Computed values

* Rh in No. 225, (111) cleavage through a layer of substitutional Sb on Rh sites, Sb areal density 4.0 nm⁻², i.e. 1 per 4 in-plane primitive cells, uncharged cell, interlayer spacing 2.19 Å at the cut: PBEsol on rescaled r2SCAN geometries (remark: not checked against measurements) change in the work of rigid separation from the pure host value, per antimony atom -1.43 eV, peak cohesive stress in unrelaxed cleavage, approximated by the stress at r2SCAN's peak-stress opening 30.9 GPa, relative change in peak traction compared with the pure crystal, estimated at the r2SCAN peak opening -18.2 %